Within PBEsol ΔSCF on HSE06 geometries, a C atom (bonded to 4 Si at 1.83 to 1.90 Å; 3.1 Å from the defect's centre; 2.2 Å into the 4H-SiC from the interface) at Si on C's site (charge 0; 3.7 Å into the 4H-SiC from the interface) in a stack of SiO2/4H-SiC(11-20) stack (remark: atoms' shifts narrowly missed their lab check; one small model of the interface) is found to have a C 1s chemical shift relative to the same atom in the absence of the defect of -0.03 eV, a C 1s initial-state shift referenced to the same atom without the defect of 0.03 eV and a ΔE_B^final(C 1s), screening term only, vs. the same atom without the defect of -0.06 eV.
A C atom (bonded to H and 2 C; one of 3 alike) of intact adsorbed pyridine on bare zinc-blende ZnS(110) (areal coverage of 0.82 per square nanometer) was studied in HSE06 ΔSCF on r2SCAN+rVV10 geometries (remark: not checked against measurements; less sure, as electrons probably drifted into a level that the hole pulls down), where its C 1s core-level shift relative to C bonded to H and 2 C in gas-phase pyridine, averaged over 3 such atoms equals 0.03 eV.
A C atom (bonded to 3 H and N; one of 8 alike) of intact adsorbed Ti(NMe2)4 on Ir(111), with a quarter layer of O in fcc hollows (2×2) (coverage 0.98 per nm²) was studied in r2SCAN ΔSCF on r2SCAN+rVV10 geometries (remark: not checked against measurements; partly dissociated, with a bond stretched by over 18%), where its core-level C 1s binding-energy shift (relative to C bonded to 3 H and N in gaseous Ti(NMe2)4, a mean over 8 such atoms, after adding the adsorbate-free surface's work function) equals -0.60 eV, its initial-state part of the C 1s shift (relative to C bonded to 3 H and N in gaseous Ti(NMe2)4, a mean over 8 such atoms, after adding the adsorbate-free surface's work function) equals 1.32 eV and its final-state (screening) part of the C 1s shift (relative to C bonded to 3 H and N in gaseous Ti(NMe2)4, a mean over 8 such atoms, after adding the adsorbate-free surface's work function) equals -1.92 eV.
A C atom (bonded to 3 H and C; one of 3 alike) of intact adsorbed tBuNH2 on adsorbate-free Cu(111) (areal coverage of 1.14 per square nanometer) was studied in r2SCAN ΔSCF on r2SCAN+rVV10 geometries (remark: not checked against measurements; the hole is probably overscreened in this small cell), where its core-level C 1s binding-energy shift (relative to C bonded to 3 H and C in gaseous tBuNH2, after adding the adsorbate-free surface's work function) equals -0.60 eV and its final-state (screening) part of the C 1s shift (relative to C bonded to 3 H and C in gaseous tBuNH2, after adding the adsorbate-free surface's work function) equals -2.05 eV.
A C atom (in C6H14N; bonded to H, N and 2 C; one of 2 alike) of the adsorbed product of the step SiH3* → SiH2* + H* (earlier: SiH3(NiPr2) dissociates at its bond to NiPr2) on clean TiN(100) surface (areal coverage of 0.86 per square nanometer) was studied in r2SCAN ΔSCF on r2SCAN+rVV10 geometries (remark: not checked against measurements; the product may have lower forms; the hole is probably overscreened in this small cell), where its core-level C 1s binding-energy shift (relative to C bonded to H, N and 2 C in gaseous SiH3(NiPr2), after adding the adsorbate-free surface's work function) equals -2.36 eV and its final-state (screening) part of the C 1s shift (relative to C bonded to H, N and 2 C in gaseous SiH3(NiPr2), after adding the adsorbate-free surface's work function) equals -1.79 eV.
Within r2SCAN ΔSCF on r2SCAN+rVV10 geometries, a C atom (in C5HF6O2, which has no bond to the surface; bonded to 3 F and C; one of 2 alike) of reacted hexafluoroacetylacetone (enol) (split into C5HF6O2 (with no bond to the surface) and H (on N)) on β-Si3N4(0001) with 6.0 NH2 and 6.0 NH per nm² (coverage 0.67 per nm²) (remark: not checked against measurements; other products may be lower) is found to have a core-level C 1s binding-energy shift relative to C bonded to 3 F and C in gaseous Hhfac, a mean over 2 such atoms of -2.97 eV, an initial-state part of the C 1s shift (relative to C bonded to 3 F and C in gaseous Hhfac, a mean over 2 such atoms) of -2.02 eV and a final-state (screening) part of the C 1s shift (relative to C bonded to 3 F and C in gaseous Hhfac, a mean over 2 such atoms) of -0.95 eV.
Within r2SCAN ΔSCF on r2SCAN+rVV10 geometries, a C atom (bonded to 3 H and C; one of 3 alike) of intact adsorbed tBuNH2 on bare Si(100), with buckled dimers (p(2×2)) (coverage 0.85 per nm²) (remark: not checked against measurements) is found to have a core-level C 1s binding-energy shift (relative to C bonded to 3 H and C in gaseous tBuNH2) of -0.10 eV.
Within r2SCAN ΔSCF on r2SCAN+rVV10 geometries, a C atom (in C8H25HfN4; bonded to 3 H and N; C-N 1.44 Å; one of 6 alike) of reacted Hf(NMe2)4 (turned into C8H25HfN4 (with H from the slab, on O)) on (OH + H)/Si0.5Ge0.5(100) (Si–OH and Ge–H on each dimer, alternate sides of the row) (areal coverage of 0.82 per square nanometer) (remark: not checked against measurements; one random arrangement of the alloy; other products may be lower) is found to have a carbon 1s core-electron binding-energy shift relative to C bonded to 3 H and N in gaseous Hf(NMe2)4, averaged over 8 such atoms of -0.67 eV, a C 1s ΔE_i, initial-state part, relative to C bonded to 3 H and N in gaseous Hf(NMe2)4, averaged over 8 such atoms of 0.31 eV and a screening contribution to the C 1s CLS relative to gas-phase TDMAHf (C bonded to 3 H and N, averaged over 8 such atoms) of -0.98 eV.